Calculated properties

r2SCAN meta-GGA run on Co9H [P-3m1] finished: largest atom-resolved magnetic moment = 1.98 μB, spontaneous magnetization = 0.00 T, spin polarization ratio at the Fermi energy (absolute value) = 0.0 %, energy of the lowest non-ferromagnetic order relative to the ferromagnetic state = -10 meV per magnetic atom
r2SCAN meta-GGA run on EuMgAlO4 [R3m] (remark: the magnetic order is undecided) finished: largest atom-resolved magnetic moment = 5.93 μB, spontaneous magnetization = 0.82 T, energy of the lowest non-ferromagnetic order relative to the ferromagnetic state = 0.0 meV per magnetic atom
r2SCAN+U run on Li4Ni3Fe4O11 [Cm] finished: largest atom-resolved magnetic moment = 3.94 μB, spontaneous magnetization = 0.00 T, energy of the lowest non-ferromagnetic order relative to the ferromagnetic state = -144 meV per magnetic atom
r2SCAN+U run on Na2CoO3 [Cmc21] finished: largest atom-resolved magnetic moment = 2.90 μB, spontaneous magnetization = 0.00 T, energy of the lowest non-ferromagnetic order relative to the ferromagnetic state = -223 meV per magnetic atom